Simulation summary

| Compound | Space group | Case | Functional | Remark | ΔEf [eV atom⁻¹] |
|---|---|---|---|---|---|
| Li2ZrWO6 | R3, No. 146 | - | PBEsol | doubtful: it includes the strain energy of another functional's geometry | -2.62 |
| IrCo2Ni | P3m1, No. 156 | - | PET-OMat-S (machine-learned potential) | - | 0.05 |
| GaAl2N3 | Cm, No. 8 | Cm chemical order, 39% hetero-pairs | PET-MAD-S 1.6 (machine-learned potential) | - | -1.32 |
| VWSe2Te2 | P-6m2, No. 187 | - | rev-vdW-DF2 | - | -0.37 |
| SnSi4C5 | R3m, No. 160 | - | PBEsol | - | 0.04 |
| Hg6SeSTe4 | C222, No. 21 | - | PBE | - | -0.15 |
| Ir2NiCuAl8 | C222, No. 21 | - | SevenNet-0 (machine-learned potential) | - | -0.58 |
| NaLiSc2Te4 | P4/mmm, No. 123 | - | PBE | - | -1.03 |